Simulation summary

Zn4TeS3 (P-43m) by Stillinger-Weber (force field) -> ΔH_mix relative to ZnS (F-43m) and ZnTe (F-43m) 45.20 meV atom⁻¹